Calculated properties

a mean-field microkinetic model on rev-vdW-DF2 (worse than guessing on published processes) gives thermal ALD of Mo on Mo(110) from MoF6, then NH3 (doses: 10 Pa for 2 s then 100 Pa for 10 s, with 5 s purges) (remark: this model missed its lab check; no growth of Mo, with solid MoN favoured; that may be false, as this functional puts deposition too far uphill) a net Mo gain per ALD cycle at a substrate temperature of 100 °C of 0.00 atoms/nm², a net Mo gain per ALD cycle at a substrate temperature of 200 °C of 0.00 atoms/nm², a net Mo gain per ALD cycle at a substrate temperature of 300 °C of 0.00 atoms/nm² and a net Mo gain per ALD cycle at a substrate temperature of 400 °C of 0.0096 atoms/nm².